orthorhombic YMoN3 in Ama2 by evGW0@r2SCAN → theoretical band-gap energy 2.07 eV
AlCoAg14 in Cmmm by HSE12s → theoretical band-gap energy 0.00 eV